Simulation summary

Measurements on Fe(OH)2 (P-3m1) find a density of 3.4 g/cm³ (given as specific gravity) and a cohesive energy of 1918.9 kJ/mol (298 K). At the r²SCAN level, brucite-type Fe(OH)2 shows a density of 3.60 g/cm³, an energy above competing phases of 86 meV/atom and a cohesive energy of 4.12 eV/atom.